First-principles data

## ScCdS2 [R-3m]
PBEsol results
θ_D^el: 316.7 K

## Al2GaSc3N6 [P-3m1]
PBEsol results
θ_D^el: 828.8 K

## ZnK2MgH2F4 [I4/mmm]
B3LYP results
θ_D^el: 393.8 K

## InHf2N [R-3m]
PBEsol results
θ_D^el: 342.2 K

## Ru2MoW [P4/mmm]
SOGGA results
θ_D^el: 427.2 K

## CdTiWO6 [P312]
PBEsol results
θ_D^el: 405.1 K

## BaSrCaTeO6 [Cm]
r2SCAN results
θ_D^el: 330.7 K

## SnZr2 [Cmmm]
PBEsol results
θ_D^el: 296.7 K

## WSiC2 [R3m]
PBEsol results
θ_D^el: 540.3 K

## BaMgTe2 [R-3m]
PBEsol results
θ_D^el: 194.2 K

## Ag2GeSSe2 [Imm2]
PBEsol results
θ_D^el: 179.5 K

## Ta2MgS6 [C2/m]
r2SCAN results
θ_D^el: 164.5 K

## SnLi2Se3 [Imm2]
B3LYP results
θ_D^el: 206.8 K

## TaNbSb2O10 [Amm2]
HSE06 results
θ_D^el: 340.4 K

## InAlMgS4 [P222]
PET-OMat-S (machine-learned potential) results
θ_D^el: 307.4 K

## Li3FrS2 [P-3m1]
PBEsol results
θ_D^el: 130.4 K